Simulation summary

We ran r2SCAN meta-GGA on CaMnSn (space group P4/nmm) and found that its magnetic moment is 0.0 μB per atom.